Computed values

GeSe<sub>2</sub> [I-42d, #122] (pressure: 6 GPa) was studied in HSE06, where its average volume per atom equals 23 Å³/atom. PtSi<sub>2</sub>Ti [Pmmm, #47] (-2% axial strain in the [010] direction) was studied in PET-MAD-S 1.6 (machine-learned potential) (remark: doubtful: it relaxed to a cell whose proportions differ from the given one's by over 8%), where its total energy per atom referenced to zero strain equals 2.208 meV per atom and its axial stress under uniaxial loading (tensile positive) equals -2.536 GPa. Within PET-OMAD-S (machine-learned potential), K<sub>2</sub>O<sub>6</sub>TiZr [Cm, #8] (-0.8% axial strain in the [100] direction) is found to have a total energy per atom referenced to zero strain of 0.259 meV per atom and an axial stress under uniaxial loading (tensile positive) of -0.781 GPa. Ge<sub>3</sub>Se<sub>8</sub>Sr<sub>2</sub> [C2/m, #12] was studied in LAK, where its theoretical bandgap energy equals 0.4 eV.